Simulation summary

1. Si migration along the Si³⁺–O–Si⁴⁺ path at the Si(001)/SiO2 interface at -0.1% strain (model B, crossing 1, ∠Si–O–Si = 123°): PET-MAD (a learned potential) energy of formation relative to the atom in the silicon crystal 3.89 eV, total-energy change for the migration step -0.0258 eV